{"compound": "M'-LuTaO4", "method": "r2SCAN", "calculated density [g/cm³]": 9.77, "energy relative to competing phases [meV atom⁻¹]": -64, "cohesive energy E_c [eV atom⁻¹]": 7.47, "measured": "LuTaO4 (phase not stated): density 9.75 g/cm³"}